Calculated properties

GFN1-xTB (tight binding) predicts that hexagonal VN (P6₃/mmc) (at 9 GPa) has a H − HB1 of 79.78 meV/atom.